CsVOBrCl3 (P1), -2% biaxial strain in the (100) plane / DFT (r2SCAN) (remark: without LO-TO splitting) / highest-frequency Γ mode without LO–TO splitting: 1063 cm⁻¹
InSnSb (F-43m) / hybrid DFT (HSE06) (remark: without LO-TO splitting) / highest-frequency Γ mode without LO–TO splitting: 75 cm⁻¹
GaPV₂O₈ (C2/m, no. 12), with the lattice vectors of AlGaV₂O₈ / DFT (PBEsol) (remark: without LO-TO splitting) / highest-frequency Γ mode without LO–TO splitting: 853 cm⁻¹
NbNi2Cu (P4/mmm) / DFT (r2SCAN) (remark: without LO-TO splitting) / highest-frequency Γ mode without LO–TO splitting: 237 cm⁻¹